Simulation summary

| Crystal | Case | Method | Remark | Result |
|---|---|---|---|---|
| fcc Rh Σ3(111)[1$\bar{1}$0] symmetric tilt GB (coherent twin) with Ti solute | substitutional at Rh site, 1.33 solute atoms/nm² | PBEsol + Landauer transport | the same calculation in r2SCAN missed its lab check on pure metals' clean boundaries; may not be converged | specific resistance added to the clean boundary's 0.0703 fΩ m²; specific resistance 0.148 fΩ m²; mean electron reflection probability 24.6 %; Landauer conductance per area 1.659 ×10¹⁵ S/m² |
| vacuum-separated HfO$_{2}$ (100) slab containing 8 cation planes and constructed from the tetragonal structure (space group P42/nmc) | clean (1×2) slab, indexed to a 3.6 Å × 3.6 Å × 5.2 Å cell | r²SCAN+rVV10 | not checked against measurements; it may have no barrier to the lower form; only metastable | spacing between cation layers 7 and 8 (counted from the face with the higher vacuum level) 1.368 Å |
| H-covered Si(001)-2×1, with its top two layers of Ge | reaction H* + H* → H2(g) (recombinative desorption; both atoms leave one Ge atom) with both atoms from the first of two neighbouring top atoms that aren't dimerised (GeH-H and GeH-H), periodic surface cell, 2.36 nm² | rev-vdW-DF2//r²SCAN+rVV10 | not checked against measurements | reaction energy (to the separated products) 0.53 eV; reaction energy (to the adsorbed products, before desorption) 0.79 eV |
| RuAl(110) + 16.0 H/nm² (adsorbed on the bare surface) | reaction H(g) → H(surface), 1.00 nm^2 surface supercell | RPBE//r²SCAN+rVV10 | r2SCAN+rVV10 missed its lab check; r2SCAN+rVV10's magnetism here may be an artefact | mean reaction energy (from zero up to this coverage) -2.68 eV |
| amorphous In-Ga-Zn-O (In:Ga:Zn = 2:3:1) | metal with a share of the trapped electrons at an O vacancy (charge 0) | DFT-r2SCAN | such values missed their lab check; a learned potential made the glass | size of the quadrupole coupling C_Q of ⁷¹Ga (mean over 7 sites where that is Ga) 19.7 MHz; size of the quadrupole coupling C_Q of ⁷¹Ga (lowest of 7 sites where that is Ga) 5.4 MHz; size of the quadrupole coupling C_Q of ⁷¹Ga (highest of 7 sites where that is Ga) 40.1 MHz; scatter (1σ) of the size of the quadrupole coupling C_Q of ⁷¹Ga (over 7 sites where that is Ga) 11.4 MHz |
| a-InGaZnO$_{4}$ | O atom (neighbours Ga at 1.80 Å (which has 4 O), Zn at 1.86 Å (4 O), Zn at 1.94 Å (4 O); 2.52 Å from the defect) at an O vacancy (charge +2; the missing O was bonded to 1 In, 1 Ga and 1 Zn; nearest metals In at 1.7 Å, Zn at 2.1 Å, Zn at 3.0 Å, Ga at 3.1 Å and Ga at 3.4 Å) | r²SCAN with half a core hole | such values missed their lab check; a learned potential made the glass; includes a lasting rearrangement of the glass | shift of the onset of the O K-edge absorption (relative to the same atom without the defect) 0.09 eV; shift of the centroid of the O K-edge absorption (relative to the same atom without the defect) 0.07 eV |
| Si3≡Si• dangling bond near the SiO$_{2}$/Si(001) interface | 0.7 Å into the Si from interface 2, total charge 0, reaction: Si• + H2 → Si-H + H | RPBE | one path at one site in one model; the released atom ends up bonded, not free; an end point may not be fully relaxed; more than one step, with one saddle converged; the same calculation in HSE06 missed its lab check | forward barrier 1.34 eV; reverse barrier 1.11 eV |
| reactant complex of the gas-phase ligand exchange Rh(acac)(cod) + BH3 → RhH(cod) + BH2OC(CH3)(CHC(CH3)(O)) | singlet; acac: acetylacetonate, cod: 1,5-cyclooctadiene | PW6B95-D3(BJ)//ωB97X-D3(BJ) | not checked against measurements | enthalpy at 298 K relative to the separated reactants -71.3 kJ/mol |